Calculated properties

Compound; System; Theory; Remark; Result
O/Ge(100) at a coverage of 1.6 nm⁻² (substrate initially bare with p(2×2) buckled dimers); recoil ejection of O from the surface, O recoil perpendicular to and away from the surface, site 0.10 Å below the outermost atom, 2 O–Ge surface bonds, cell area 1.28 nm², 0 K; RPBE on r2SCAN geometries; the same calculation in r2SCAN missed its lab check on differences between elements' cohesive energies; frozen-atom removal energy (to take neutral O far away with every atom frozen) 5.69 eV
aminated monoclinic HfO2(001), with 3.8 bridging NH2 and 3.8 bridging OH per nm², then modified (NH2 replaced by Br: 0.9 per nm²); recoil ejection of Br from the surface, 1.06 nm² slab at 0 K, Br launched along the outward normal from 0.19 Å below the top atom, 1 bond to substrate Hf; HSE06 on r2SCAN geometries; not checked against measurements; frozen-atom removal energy (to take neutral Br far away with every atom frozen) 4.90 eV
(110) face of silicon with one hydrogen atom bonded to each outermost atom; recoil ejection of H from the surface, H recoil at polar 25° from the outward normal, random open azimuth, H outermost with 1 H-Si bond to the surface, 1.25 nm² slab cell, 0 K; r²SCAN; this method missed its lab check on differences between elements' cohesive energies; frozen-atom removal energy (to take neutral H far away with every atom frozen) 3.49 eV
initially bare amorphous InGaZnO4, with O replaced by 2 F at 3.4 per nm²; recoil ejection of ZnF from the surface, kick along the outward normal to the group ZnF as a whole with ligands that it shared with its neighbours, which has 2 Zn-O, 2 Zn-F and 1 F-Ga bonds to the surface and whose Zn lies 1.20 Å below the highest atom, 1.16 nm² cell at 0 K; RPBE on r2SCAN geometries; "not checked against measurements; a learned potential made the glass"; frozen-atom removal energy (to take neutral ZnF far away with every atom frozen) 6.60 eV
O/Cu(111) at a coverage of 9.1 atoms/nm²; recoil ejection of O from the surface, outward normal impulse on an outermost oxygen atom bound to the surface via 3 copper neighbors, 0.66 nm² simulation cell at 0 K; r²SCAN; this method missed its lab check on differences between elements' cohesive energies; frozen-atom removal energy (to take neutral O far away with every atom frozen) 6.37 eV
F/Mo(110) at a coverage of 3.6 atoms/nm²; recoil ejection of MoF from the surface, kick along the outward normal to the group MoF as a whole with ligands that it shared with its neighbours, which has 10 Mo-Mo and 2 F-Mo bonds to the surface and whose Mo lies 1.43 Å below the highest atom, 0.84 nm² cell at 0 K; r2SCAN+rVV10 on r2SCAN geometries; the same calculation in r2SCAN missed its lab check on differences between elements' cohesive energies; frozen-atom removal energy (to take neutral MoF far away with every atom frozen) 9.33 eV
(101) face of α-cristobalite SiO2 with 4.9 OCH3 per square nanometre; recoil ejection of O from the surface, O recoil perpendicular to and away from the surface, site 3.31 Å below the outermost atom, 2 O–Si surface bonds, cell area 1.63 nm², 0 K; r²SCAN; not checked against measurements; frozen-atom removal energy (to take neutral O far away with every atom frozen) 9.51 eV